Computed values

r²SCAN+rVV10 run on 1T-hafnium(IV) telluride finished: exfoliation energy (E_exf) = 20.1 meV/Å²
r²SCAN+rVV10 run on bismuth aluminum sulfide (BiAlS3) (space group No. 6) finished: exfoliation energy (E_exf) = 29.0 meV/Å²